crystal & symmetry & functional & result \\
\hline
CsNbB2O6 & Pmn21 & HSE06+D3 & formation energy -2.6 eV per atom \\
Ca$_3$Ga$_2$S$_6$ & No. 166 & r2SCAN+rVV10 & volume 23 Å³ per atom \\